DFT results

r²SCAN+rVV10 with HSE06 band edges gives cubic tantalum nitride (100)/calcium oxide (100) (remark: this method failed a lab check: a barrier's change between two metals on one substrate) a φ$_{Bn}$ of 1.51 eV and a φ$_{Bp}$ of 3.81 eV. r²SCAN+rVV10 with HSE06 band edges predicts that tungsten diselenide (0001)/Ba$_{3}$P$_{2}$O$_{8}$(0001) has a VBO (WSe$_{2}$ relative to Ba$_{3}$P$_{2}$O$_{8}$) of 0.756 eV and a CBO (WSe$_{2}$ relative to Ba$_{3}$P$_{2}$O$_{8}$) of -4.89 eV.